Simulation summary

DFT (PBEsol) predicts that Al2SSe2 [Cm] has an electron effective mass of 0.38 m_e.
WC gives KSrHgAs [F-43m] an electron effective mass of 0.18 m_e.
DFT (r2SCAN) predicts that Ba2SeH2 [No. 164] has an electron effective mass of 0.66 m_e.
rev-vdW-DF2 predicts that strontium zinc oxide [No. 63] has an electron effective mass of 0.31 m_e.
DFT (PBEsol) predicts that LiInS2 [P3m1] has an electron effective mass of 0.56 m_e.
DFT (PBEsol) predicts that Ba3MgO4 [No. 194] has an electron effective mass of 0.25 m_e.
vdW-DF3-opt1 predicts that K3Au2I [P4/mmm] (remark: doubtful: the gap is so narrow that the bands may be inverted) has an electron effective mass of 0.31 m_e.
DFT (PBEsol) predicts that Ba2GaSbO6 [Fm-3m] has an electron effective mass of 0.13 m_e.